Simulation summary

DFT-PBEsol predicts that the band of the rock of CH3 bonded to N (the 4th highest in wavenumber of 5 such; 4 modes per cell) at the reacting site after the step O-H* + SiMe2(NMe2)2 → O-SiMe(NMe2)2* + CH4 on α-cristobalite SiO2(101) with 4.9 single silanols per nm² (1.6 nm² cell) (remark: such values missed their lab check in r2SCAN+rVV10; the product may have lower forms) has a harmonic wavenumber (intensity-weighted mean) of 1062 cm-1. PBEsol + Boltzmann transport with a constant relaxation time predicts that B1 LaSb (r²SCAN geometry) (remark: the same calculation in r2SCAN missed its lab check on Hall coefficients for a constant mean free path; without dispersion, so weakly bound layers or chains may lie too far apart) has an ordinary weak-field Hall coefficient at 295 K (negative if electron-like) of -61.7 ×10⁻¹⁰ m³/C. r²SCAN+rVV10 predicts that one Pb atom on free-standing monolayer 1T-PtS2 with two S vacancies, one in each face and as close as they can be (where it lands) has a Bader charge of Pb of 0.80 e, a Hirshfeld moment of Pb of 0.00 μB, a net spin moment of 0 μB and a shortest Pb-Pt distance of 2.76 Å. harmonic transition-state theory on RPBE//rev-vdW-DF2 gives the reaction Si3H8* + Br* → SiH3SiH2SiH2* + HBr* on Si-terminated C49-TiSi2(021) (axes a < c < b) a log10 of the backward rate constant in s⁻¹ (300 °C, per site at unit coverages) of 11.2. LAK on r²SCAN geometries predicts that an O atom (bonded to 1 In and 2 Ga; 2.70 Å from the defect) at interstitial H (charge -1; as H on metal; nearest metals In at 1.7 Å, Ga at 2.5 Å, Ga at 2.6 Å, Zn at 3.2 Å and Ga at 3.3 Å) in a-InGaZnO (In:Ga:Zn = 2:2:1) (remark: such values missed their lab check; a learned potential made the glass; usually not the lowest form at this charge; includes a lasting rearrangement of the glass) has a quadrupole coupling C_Q of ¹⁷O of 5.25 MHz. DD-r²SCAN predicts that C on Si's site next to a vacancy of Si in diamond cubic Si [Fd-3m] (net spin 1 μB at charge +1 and 0 μB at charge 0) (remark: the spin is unsure; may be a broken-symmetry spin state; such barriers missed their lab check, and real ones can be far lower) has a Marcus capture barrier (electron capture at charge +1) of 1.00 eV, a classical capture barrier from the configuration-coordinate curves (hole capture at charge 0) of 0.01 eV and a Marcus capture barrier (hole capture at charge 0) of 0.00 eV. DFT (LDA) gives Cr-substituted polar orthorhombic Hf0.5Zr0.5O2 with Cr on 18.8% of cation sites and 4.69% of the O sites vacant to compensate it (no applied stress, one SQS realization with cell contents Hf13Zr13Cr6O61) (remark: not checked against measurements) a lattice constant a of 5.120 Å, a lattice constant b of 4.978 Å and a lattice constant c of 4.994 Å. RPBE//rev-vdW-DF2 gives the surface reaction SiI3N(C(CH3)(NCH(CH3)2))(CH(CH3)2)(ads) → SiI2N(C(CH3)(NCH(CH3)2))(CH(CH3)2)(ads) + I(ads) on δ-Ni2Si(100) with Ni termination (lattice parameters b < a < c) (remark: further bonds break past the saddle) an energy of the transition state relative to the gas-phase reactant of 0.70 eV. ωB97M-V//PBE0-D3(BJ) in PySCF gives the gas-phase reaction AlH3(NEtMe2) → AlH2(NEtMe2) + H (remark: not checked against measurements) a bond dissociation enthalpy at 298 K of 379.9 kJ/mol. scalar-relativistic PBE0 gives the ruthenium–gold neutral-atom pair in isolation (lowest-energy electronic solution found, head-on encounter, energy as ECM) (remark: not checked against measurements) a distance of closest approach (at 1000 eV) of 0.738 Å and a distance of closest approach (at 3000 eV) of 0.541 Å. DFT-r2SCAN predicts that the (11-25) symmetric tilt boundary about the [1-100] axis in hexagonal close-packed Hf (remark: not checked against measurements; a lower structure may exist; may depend on the cell's size) has a work of separation to the crystal's plain, relaxed faces of 3.50 J/m². r²SCAN-D4//ωB97X-D3(BJ) gives the reaction In(CF3)(g) → In(g) + CF3(g) (remark: not checked against measurements) a bond dissociation energy at 0 K of 2.25 eV. transition-state theory on optB88-vdW//r²SCAN+rVV10 gives the reaction AlMe2(OiPr) → AlC4H10O* + CH3* (AlMe2(OiPr) = isopropoxodimethylaluminium) at a full inhibitor layer of acetylacetone (enol) (bound by Hacac → C5H7O2* + ½ H2; 2.7 per nm²) on clean W(110) surface (1.48 nm² supercell, gas pressure 10 Pa) (remark: not checked against measurements; from a constrained structure, not a true saddle; with estimated vibrations) a log10 of the rate constant of the reaction from the adsorbed state in s⁻¹ (250 °C) of -6.7. transition-state theory on r²SCAN+rVV10 gives the reaction Mo(CO)6 → Mo(CO)5* + CO at a full inhibitor layer of iodoethane (bound by EtI + H* → C2H5* + HI; 4.5 per nm²), less one molecule per cell, on amorphous Al2O3 with 7.2 OH per 100 Å² of surface (1.11 nm² supercell, gas pressure 10 Pa) (remark: not checked against measurements; an unconfirmed saddle; one patch of a glass that a learned potential made; the separated products may be too high; the slab has a lower form; with estimated vibrations) a log10 of the net rate per site in s⁻¹, ignoring competing reactions (150 °C) of -10.2, a log10 of the net rate per site in s⁻¹, ignoring competing reactions (250 °C) of -8.3 and a log10 of the net rate per site in s⁻¹, ignoring competing reactions (350 °C) of -7.0. DFT-r2SCAN predicts that the bcc Mo(110) / Ti-terminated C49 TiSi2(010) junction (listed from the bottom up, matched at 9:5 surface cells, strained by up to 1.5%, close-packed rows parallel) (remark: an idealized interface) has a net Bader charge per area of the lower Mo of -0.5 e/nm² and a net Bader charge per area of the upper TiSi2 of 0.5 e/nm². ωB97X-D3(BJ) predicts that gaseous BH2Br⁻ (doublet, anion of: bromoborane) has a Hirshfeld charge on the B atom of -0.33 e, a Hirshfeld charge on each H atom of -0.14 e, a Hirshfeld charge on the Br atom of -0.38 e, a Hirshfeld spin population on the B atom of 0.76, a Hirshfeld spin population on each H atom of 0.06 and a Hirshfeld spin population on the Br atom of 0.12. LC-ωPBE-D3(BJ)/SMD//B3LYP-D4 predicts that the formation of GeHCl(GeH3)2 and H2 from HCl and GeH2(GeH3)2 in aqueous solution (un-ionized molecules at 1 M in pure water, without explicit solvation) (remark: checked against only a few measurements) has a Gibbs energy of reaction at 25 °C of -44.9 kJ/mol. r²SCAN+rVV10 predicts that titanium-doped HfO2, monoclinic P21/c polymorph, 3.12% cation-site doping (no applied stress, one SQS realization with cell contents Hf31TiO64) has a density of 10.052 g/cm³ and an effective polar phonon frequency of 343 cm-1. r²SCAN+rVV10 predicts that tetragonal P42/nmc Hf0.5Zr0.5O2 with Al substituting 6.25% of the cation sites and charge-compensating vacancies on 1.56% of the O sites (in-plane lattice fixed to the polar phase's (001) plane at +1% biaxial strain, most stable orientation of this phase, one Hf15Zr15Al2O63 special quasirandom structure) (remark: the tetragonal cell is distorted, and is tetragonal only on average) has a mean Born effective charge of Al of 3.27 e, a mean Born effective charge of Hf of 5.10 e, a mean Born effective charge of Zr of 5.26 e and a mean Born effective charge of O of -2.57 e. ωB97M-V//ωB97X-D3(BJ) predicts that the gas-phase ligand exchange MoH2Cp2 + Al(CH3)2Cl → MoHCp2Cl + AlH(CH3)2 (remark: not checked against measurements) has a reaction enthalpy at 298 K of 111.9 kJ/mol, a Gibbs energy of reaction at 100 °C and 1 bar of 111.3 kJ/mol, a Gibbs energy of reaction at 200 °C and 1 bar of 111.3 kJ/mol, a Gibbs energy of reaction at 300 °C and 1 bar of 111.3 kJ/mol and a Gibbs energy of reaction at 400 °C and 1 bar of 111.3 kJ/mol. ωB97M-V/C-PCM//B3LYP-D4 predicts that the aqueous cleavage of the Ge-H bond of GeH(GeH3)2-H (a cluster model of germanium) by water (helped by H3PO4) (3 further explicit waters, etchant at 1 mol/L, direct path with no adduct) (remark: this method missed its lab check; ωB97M-V's barriers for Ge and SiGe are far above those from measured etch rates) has a Gibbs energy barrier at 25 °C (largest rise from the reactants or any minimum reached first) of 174.5 kJ/mol and a log10 of the Eyring rate per bond in s⁻¹ (25 °C, 1 mol/L of etchant) of -17.8. RPBE + a wind-force scattering model gives the vacancy-mediated Hf self-diffusion jump in Hf2 Si1 [I4/mcm] (jump vector (-0.31, 0.31, 0) in fractional coordinates, jump length 2.91 Å) (remark: the same calculation in r2SCAN missed its lab check; its sign is often wrong in transition metals) an electron-wind coefficient K, the wind's effective charge times the resistivity (negative if pushed along the electron flow) (current along the jump) of 344 μΩ cm. rev-vdW-DF2 with HSE06 band edges gives interstitial O in gamma-InSe [R3m] (with the pure elements as reservoirs) (remark: a lower state may be missing; not checked against measurements) a formation energy with Fermi level in mid gap of -1.68 eV and a most stable charge with Fermi level in mid gap of 0.00 e. DFT-HSE06 gives a Si atom (bonded to 3 O at 1.62 to 1.64 Å and 1 Si at 2.35 Å; 1.3 Å from the defect's centre; 4.7 Å into the amorphous SiO2 from the interface) at an O vacancy (charge 0; 4.0 Å into the amorphous SiO2 from the interface) in a stack of SiO2 on Si3N4 (remark: one small model of the interface) an intrinsic-atomic-orbital (IAO) charge of Si (ground state) of 1.42 e.